Calculated properties

ligand exchange between [TiO(C₆H₄O₂)(OH)₂]²⁻ and C₆H₆O₂ in water (yielding [Ti(C₆H₄O₂)₂(OH)₂]²⁻ + H₂O), ligand, in any protonation state: catecholate | r²SCAN-D4/SMD//B3LYP-D4 with no outer waters (remark: not checked against measurements, and ωB97M-V/SMD's mean absolute error on binding constants is 9.3 log units) | log K at 25 °C 11.7
the aqueous equilibrium [MoO4]²⁻ + C7H6O3 ⇌ [MoO3(C7H4O3)(H2O)]²⁻, ligand, in any protonation state: salicylate | DLPNO-CCSD(T)/CBS//B3LYP-D4 plus ωB97M-V/SMD solvation with no outer waters (remark: not checked against measurements, and ωB97M-V/SMD's mean absolute error on binding constants is 9.3 log units) | log K at 25 °C 2.5
the aqueous equilibrium [TiO(H2O)5]²⁺ + C2H6O2 ⇌ [TiO(C2H6O2)(H2O)3]²⁺ + 2 H2O, ligand, in any protonation state: ethylene glycol | PBE0-D3(BJ)/SMD//B3LYP-D4 with no outer waters (remark: not checked against measurements, and ωB97M-V/SMD's mean absolute error on binding constants is 9.3 log units) | log K at 25 °C 1.1
reaction of [Hf(C₆H₄O₂)(OH)₂(H₂O)₂] with C₆H₆O₂ in water to give [Hf(C₆H₄O₂)₂(H₂O)₃] and H₂O, ligand, in any protonation state: catecholate | PBE0-D3(BJ)/SMD//B3LYP-D4 with 12 explicit outer waters (remark: not checked against measurements, and ωB97M-V/SMD's mean absolute error on binding constants is 2.5 log units) | log K at 25 °C 6.2
[Ta(C₅H₇O₂)(OH)₄](aq) + C₅H₈O₂ ⇌ [TaO(C₅H₇O₂)₂(OH)](aq) + 2 H₂O, ligand, in any protonation state: acetylacetonate | PBE0-D3(BJ)/SMD//B3LYP-D4 with no outer waters (remark: not checked against measurements, and ωB97M-V/SMD's mean absolute error on binding constants is 9.3 log units) | log K at 25 °C 2.9
aqueous reaction [As(C₂O₄)(OH)₄]⁻ + C₂H₂O₄ → [As(C₂O₄)₂(OH)₂]⁻ + 2 H₂O, ligand, in any protonation state: oxalate | r²SCAN-D4/SMD//B3LYP-D4 with no outer waters (remark: not checked against measurements, and ωB97M-V/SMD's mean absolute error on binding constants is 9.3 log units) | log K at 25 °C 3.7